Simulation summary

With vdW-DF-C09, we obtain for PbNi$_{2}$Co [P4/mmm] a magnetic moment of 0.28 μB per atom.
Calculations on GaPt$_{2}$Mn [Fm-3m] with rSCAN yield a magnetic moment of 1.09 μB per atom.
With GGA-PBEsol, we obtain for Sn$_{2}$NiPd$_{4}$Co [Amm2] a magnetic moment of 0.16 μB per atom.
Calculations on NiCoFe$_{2}$Cu [P4mm] with HSE06 hybrid DFT yield a magnetic moment of 1.69 μB per atom.
With mTASK, we obtain for La2FeAlO6 [P4/mmm] a magnetic moment of 0.50 μB per atom.
Calculations on U2Rh2In [P4/mbm] with rev-vdW-DF2+SOC yield a magnetic moment of 0.38 μB per atom.
With r²SCAN+rVV10, we obtain for monoclinic Ta<sub>2</sub>CrFeRu<sub>2</sub> [C2/m, no. 12] (+4.5% strain applied along the [100] axis) (remark: doubtful) a magnetic moment of 0.12 μB per atom.
With r²SCAN+rVV10, we obtain for V$_{2}$SnHf$_{2}$S$_{10}$ [P-3m1] a magnetic moment of 0.14 μB per atom.